Ge7Si25 (001) surface in #1, Ge2Si2 termination above 4 Si and, on the other side, GeSi3 termination above Ge2Si2, GeSi3 and GeSi3 by DFT-r2SCAN → avg. surface energy γ_s 1.33 J/m2, depth of empty surface states below the conduction band minimum 0.78 eV, directionally averaged mean tensile surface stress f 1.2 N/m
C8H4MnO4 in #13 by r²SCAN+rVV10 → energy per unit area required to peel a layer from the bulk 10.0 meV Å⁻², exfoliation energy E_exf 8 meV per atom, ionization potential (IP) of the isolated layer 3.90 eV, 1L electron affinity 1.97 eV, layer thickness d (between outermost atomic centres) 13.11 Å
CaCu3Co4O12 in #204, neutral missing O atom (V_O), O-rich limit by r²SCAN+U → formation energy without structural relaxation 2.51 eV
Ca4Al2Si2O11 in #5, missing Al atom (V_Al) by r²SCAN with HSE06 band edges (remark: further charges may be stable) → double donor level (2+/+) above E_v 0.47 eV, double donor level (2+/+) below E_c 6.10 eV, triple acceptor level (2-/3-) above E_v 2.30 eV, triple acceptor level (2-/3-) below E_c 4.27 eV